Li2PtSe3 (C2/m) by r2SCAN+rVV10 -> lowest optical phonon frequency ω_opt(Γ) 68 1/cm, wavenumber of the highest vibrational mode at the Brillouin zone center with TO–LO splitting 368 1/cm
LiRuCuSi (P4/nmm) by DFT-PBEsol -> enthalpy of formation -0.38 eV/atom
KSrP (P6_3/mmc) by r2SCAN+rVV10 -> mean atomic volume 27.6 Å³/atom
AgBr (P4/nmm) by HSE06 with spin-orbit coupling -> calculated E_gap 2.00 eV; vs expt.: AgBr (Fm-3m): band gap = 2.81 eV (approximate)